Task: estimate the DFT-PBEsol result for PbClI (F-43m).
Answer: density 6.068 g/cm³, mean distance to the nearest neighbour 3.203 Å, lattice constant a 7.396 Å and mean distance from the Pb site to its 8 nearest neighbours 3.203 Å

Task: estimate the DFT-PBEsol result for MoHfS5 (I4mm).
Answer: density 3.031 g/cm³, mean distance to the nearest neighbour 2.273 Å, lattice constant a 6.401 Å, lattice constant c 11.63 Å and mean distance from the S site to its 2 nearest neighbours 2.335 Å

Task: estimate the DFT-PBEsol result for SnSiO4 (P-3m1).
Answer: density 2.661 g/cm³, mean distance to the nearest neighbour 1.731 Å, lattice constant a 5.546 Å, lattice constant c 9.875 Å and mean distance from the Sn site to its 4 nearest neighbours 1.876 Å

Task: estimate the DFT-PBEsol result for Al2ScB2N5 (R3m).
Answer: density 3.403 g/cm³, mean distance to the nearest neighbour 1.715 Å, lattice constant a 2.956 Å, lattice constant c 36.87 Å and mean distance from the Sc site to its 4 nearest neighbours 2.003 Å

Task: estimate the DFT-PBEsol result for gallium antimonide (P6_3/mmc).
Answer: density 6.846 g/cm³, mean distance to the nearest neighbour 2.864 Å, lattice constant a 3.860 Å, lattice constant c 7.197 Å and shortest distance from Ga to another atom 2.864 Å
When GaSb (cubic, F-43m) is measured, the density is 5.613 g/cm³ (298 K).

Task: estimate the DFT (LDA) result for rutile SnO2 (P42/mnm) (at 6 GPa).
Answer: density 7.188 g/cm³, mean distance to the nearest neighbour 2.022 Å and mean distance from the Sn site to its 4 nearest neighbours 2.034 Å
When SnO2 (tetragonal, P42/mnm) at ambient pressure is measured, the density is 7 g/cm³.

Task: estimate the DFT-PBEsol result for W2Ta2CN3 (Cm).
Answer: density 13.13 g/cm³, mean distance to the nearest neighbour 1.965 Å, lattice constant a 13.12 Å, lattice constant b 3.102 Å, lattice constant c 5.273 Å and β of the conventional cell 112.6 °

Q: What does DFT (LDA) give for PbGe7 (Pmm2)?
A: The density is 6.152 g/cm³, the mean distance to the nearest neighbour is 2.468 Å, the lattice constant a is 4.050 Å, the lattice constant b is 13.42 Å, the lattice constant c is 7.106 Å and the mean distance from the Pb site to its 4 nearest neighbours is 2.639 Å.